First-principles data

At the HSE level, the Bi₂Cl₂MgMnS₄(010) surface in C2/m, #12 (film thickness 5.7 Å) (remark: not the ground state) shows an E_vac − E_CBM of 4.17 eV. According to HISS, the N₂OTaY(110) surface in Pmc2₁, #26 (film thickness 9.0 Å) has an E_vac − E_CBM of 2.08 eV. At the rev-vdW-DF2 level, the PbSe₂Sn(100) surface in P4/nmm, #129 (film thickness 8.7 Å) shows an E_vac − E_CBM of 3.79 eV. According to r2SCAN+D3(BJ), a sheet of HfSTe in P21/m (1 layer) has an E_vac − E_CBM of 4.83 eV.